Calculated properties

Calculations on a substitutional Zn atom (Zn<sub>C</sub>) in diamond (carbon) (charge state -2, free-carrier scattering neglected, defect concentration 1 × 10²⁰ cm⁻³) with PBEsol (partly with r2SCAN force constants) + T-matrix and Boltzmann transport (remark: the same calculation in r2SCAN missed its lab check on dopants that give free carriers; from a small supercell, whose images affect the defect strongly) yield a κ<sub>L</sub> (300 K, defect mass perturbation only) of 636 W m-1 K-1 and a lattice thermal conductivity κ<sub>L</sub> at 300 K including only the force-constant perturbation of the defect of 985 W m-1 K-1.
With PBEsol (partly with r2SCAN force constants) + T-matrix and Boltzmann transport, we obtain for Mn incorporated on the Ga sublattice (Mn<sub>Ga</sub>) in wurtzite gallium nitride (P6<sub>3</sub>mc) (charge state 0, 4 unpaired spins, defect concentration 1e20 cm⁻³, isotropic average) (remark: the same calculation in r2SCAN missed its lab check; leaves out scattering by the defect's spin or reorientation; from a small supercell, whose images affect the defect strongly; sensitive to a small gap between the defect's levels) a lattice thermal conductivity (T = 300 K, boundary mean free path Λ<sub>b</sub> = 20 nm) of 17.7 W m-1 K-1, a lattice thermal conductivity (T = 300 K, boundary mean free path Λ<sub>b</sub> = 100 nm) of 41.6 W m-1 K-1 and a lattice thermal conductivity (T = 300 K, boundary mean free path Λ<sub>b</sub> = 1000 nm) of 80.4 W m-1 K-1.